{"compound": "Y3Cu2Zn", "space_group": "P-3m1", "method": "DFT-r2SCAN", "interband ε2 (0.5 eV)": 54, "interband ε2 (0.75 eV)": 44, "interband ε2 (1 eV)": 31, "interband ε2 (1.25 eV)": 16, "interband ε2 (1.5 eV)": 9.9, "interband ε2 (2 eV)": 9.7}
{"compound": "CaLa2ZnN", "space_group": "P4/mmm", "method": "r²SCAN+rVV10", "wavelength (dip in reflectance) [nm]": 620, "reflectance (dip in reflectance) [%]": 45}
{"compound": "CaHfCu10", "space_group": "Pmmm", "method": "DFT-r2SCAN", "plasma frequency [eV]": 5.08, "rms Fermi velocity [×10⁵ m/s]": 5.20, "resistivity times mean free path [×10⁻¹⁶ Ω m²]": 11.0, "lowest plasma frequency [eV]": 3.86, "highest plasma frequency [eV]": 6.68, "resistivity times mean free path along best axis [×10⁻¹⁶ Ω m²]": 6.78}
{"compound": "CClF3", "space_group": "Cmc21", "method": "r²SCAN+rVV10", "volume [Å³/atom]": 15.2}
{"compound": "holmium zirconium sulfide Ho2ZrS5", "space_group": "#62", "method": "DFT-HSE06", "remark": "4f levels left out", "computed least direct gap [eV]": 2.04}
{"compound": "Ti2NbPt", "space_group": "Ama2", "method": "DFT-r2SCAN", "formation energy [eV/atom]": -0.65}
{"compound": "ordered AgTe0.5S0.5", "space_group": "#5", "method": "DFT-HSE06", "computed band gap [eV]": 0.00}
{"compound": "intermetallic Fr2MgSn", "space_group": "#63", "method": "DFT-r2SCAN", "computed band gap [eV]": 0.24}